cubic Al3Sc (space group Pm-3m), randomly located carbon interstitial defects (C_i), defect-to-lattice-site ratio 5.8:100 | DFT-PBEsol | density of states at the Fermi level: 0.35 states/(eV atom)
TiSi (space group Pnma), free-standing 0.65 nm thick (100) film, 8 atomic layers, both faces Ti-terminated and cut 0.86 Å above the next Si layer | RPBE on rescaled r²SCAN geometries | density of states at the Fermi level: 0.277 states/(eV atom)
cubic TiN (space group Fm-3m), isolated 0.37 nm thick (111) slab, 3-layer slab, Ti-terminated on both sides | DFT-r2SCAN (remark: magnetic here, unlike the bulk, perhaps spuriously) | density of states at the Fermi level: 1.12 states/(eV atom)
TiSi2 (space group Fddd), randomly placed Si atoms on Ti sites, 6.2 per 100 lattice sites, or 19% of the Ti sites | r²SCAN on PBEsol geometries (remark: many defects may have changed form on relaxing) | density of states at the Fermi level: 0.37 states/(eV atom)
cubic Cu (space group Fm-3m), isolated 1.24 nm thick (111) slab, 6 atomic layers thick, top surface covered by an ordered nitrogen overlayer at 9 atoms nm⁻² | PBEsol on rescaled r²SCAN geometries | density of states at the Fermi level (per atom of the conductor): 0.370 states/(eV atom)
NiSi2 (space group Fm-3m), randomly placed Si atoms on Ni sites, 2.9 per 100 lattice sites, or 9% of the Ni sites | LDA on PBEsol geometries | density of states at the Fermi level: 0.32 states/(eV atom)
cubic Mo (space group Im-3m), randomly located nitrogen interstitial defects (N_i), defect-to-lattice-site ratio 6.0:100 | DFT-PBEsol | density of states at the Fermi level: 0.68 states/(eV atom)
Ir (space group Fm-3m), randomly placed interstitial H atoms, 5.8 per 100 lattice sites | DFT-PBEsol | density of states at the Fermi level: 0.84 states/(eV atom)
cubic PtAl (space group P213), freestanding NW (wire axis ∥ [110], D = 1.2 nm), 54 atoms per unit cell, composition Al27Pt27 | PBEsol + non-self-consistent spin-orbit coupling on rescaled r²SCAN geometries | density of states at the Fermi level: 0.385 states/(eV atom)
cubic CoSi2 (space group Fm-3m), isolated 3.1 nm thick (100) slab, 23-layer slab, Si-terminated on both sides | PBEsol on rescaled r²SCAN geometries | density of states at the Fermi level: 0.361 states/(eV atom)
tetragonal W2N (space group I41/amd), random distribution of Si on the W sublattice, concentration 5% on the tungsten sublattice, 3.1 per 100 sites overall | LDA on PBEsol geometries (remark: many defects may have changed form on relaxing) | density of states at the Fermi level: 0.48 states/(eV atom)
cubic Au (space group Fm-3m), isolated 0.62 nm thick (100) slab, 3 monolayers | PBEsol on rescaled r²SCAN geometries | density of states at the Fermi level: 0.310 states/(eV atom)
cubic NiAl (space group Pm-3m), isolated 0.74 nm thick (111) slab, 9-layer slab, Al-terminated on both sides | RPBE on rescaled r²SCAN geometries | density of states at the Fermi level: 0.602 states/(eV atom)
Al8Mo3 (space group C2/m), randomly placed Al vacancies, 6.1 per 100 lattice sites, or 8% of the Al sites | DFT-PBEsol | density of states at the Fermi level: 0.32 states/(eV atom)
cubic IrAl (space group Pm-3m), randomly located aluminum vacancy defects (V_Al), concentration 12% on the aluminum sublattice, 6.1 per 100 sites overall | DFT-PBEsol | density of states at the Fermi level: 0.24 states/(eV atom)
hexagonal TaN (space group P-6m2), isolated 1.78 nm thick (10-10) slab, thickness: 14 atomic layers, surfaces: nonequivalent, top termination: Ta | PBEsol + non-self-consistent spin-orbit coupling on rescaled r²SCAN geometries | density of states at the Fermi level: 0.274 states/(eV atom)
hexagonal MoP (space group P-6m2), isolated 0.8 nm thick (0001) slab, 5 atomic layers thick, Mo-terminated top and bottom, top side covered with 5.5 ordered H adatoms per nm² | RPBE on rescaled r²SCAN geometries (remark: functionals differ widely on its moments) | density of states at the Fermi level (per atom of the conductor): 1.47 states/(eV atom)
hexagonal Pd2Si (space group P-62m), random distribution of Pd on the Si sublattice, concentration 17% on the silicon sublattice, 5.8 per 100 sites overall | LDA on PBEsol geometries (remark: many defects may have changed form on relaxing) | density of states at the Fermi level: 0.39 states/(eV atom)
cubic Ag (space group Fm-3m), isolated 0.47 nm thick (111) slab, 2 monolayers | PBEsol + non-self-consistent spin-orbit coupling on rescaled r²SCAN geometries | density of states at the Fermi level: 0.291 states/(eV atom)
tetragonal MoSi2 (space group I4/mmm), random distribution of Si on the Mo sublattice, concentration 17% on the molybdenum sublattice, 5.8 per 100 sites overall | LDA on PBEsol geometries | density of states at the Fermi level: 0.25 states/(eV atom)
tetragonal WSi2 (space group I4/mmm), isolated 1.19 nm thick (101) slab, 12 atomic layers thick, Si surface and W subsurface layers on each side, 0.99 Å apart before relaxation | PBEsol on rescaled r²SCAN geometries | density of states at the Fermi level: 0.461 states/(eV atom)
NbSi2 (space group P6222), free-standing 0.88 nm thick (0001) film, 4 atomic layers | RPBE on rescaled r²SCAN geometries | density of states at the Fermi level: 0.777 states/(eV atom)
cubic ZrN (space group Fm-3m), random distribution of H on the N sublattice, concentration 24% on the nitrogen sublattice, 12.0 per 100 sites overall | DFT-PBEsol | density of states at the Fermi level: 0.35 states/(eV atom)
Ni3Si (space group Pm-3m), randomly placed Ni vacancies, 5.8 per 100 lattice sites, or 8% of the Ni sites | DFT-PBEsol | density of states at the Fermi level: 0.46 states/(eV atom)